Simulation summary

Within HSE06 hybrid DFT, a Be-on-Zn substitution (BeZn) in zinc blende ZnTe (sublattice concentration 1/16) is found to have a lattice constant a of 6.112 Å, a mean distance from the doped site to its 4 nearest neighbours of 2.481 Å and a change in volume per atom of -1.597 %. Se substituting for S in a sheet of CoTeS (1 in 12) was studied in r2SCAN meta-GGA, where its lattice constant a equals 3.374 Å, its height between the outermost atoms equals 2.950 Å, its mean distance from the doped site to its 3 nearest neighbours equals 2.356 Å and its change in area per atom equals 0.580 %. Within DFT (PBEsol), Fe8Ir (space group C2/m, No. 12) is found to have a lattice constant a of 8.990 Å, a lattice constant b of 8.540 Å, a lattice constant c of 2.827 Å, a density of 10.30 g/cm³, a mean distance to the nearest neighbour of 2.414 Å and a mean distance from Ir to its 14 nearest neighbours of 2.654 Å. Within r2SCAN meta-GGA, Sr2Au3Zn4Al (space group P-4m2) is found to have a lattice constant a of 4.344 Å and a lattice constant c of 11.09 Å. Within r²SCAN+D3(BJ), a Ge-on-Si substitution (GeSi) in CrSiTe3 (chromium silicon tritelluride) (space group R-3, No. 148) (sublattice concentration 1/6) is found to have a lattice constant a of 6.806 Å, a lattice constant c of 20.75 Å, a mean distance from the doped site to its 4 nearest neighbours of 2.520 Å and a change in volume per atom of 0.241 %. Nb2WVS8 (space group Pmm2, No. 25) was studied in r²SCAN+D3(BJ), where its lattice constant a equals 3.250 Å, its lattice constant b equals 12.16 Å and its lattice constant c equals 5.645 Å. La4Cu4O4SSe3 (space group P4mm, No. 99) was studied in r2SCAN meta-GGA, where its lattice constant a equals 5.717 Å and its lattice constant c equals 8.736 Å. A Cl-on-S substitution (ClS) in a sheet of ZrS2 (zirconium disulphide) (sublattice concentration 1/24) was studied in r2SCAN meta-GGA, where its lattice constant a equals 3.684 Å, its height between the outermost atoms equals 2.969 Å, its mean distance from the doped site to its 3 nearest neighbours equals 2.732 Å and its change in area per atom equals -0.442 %.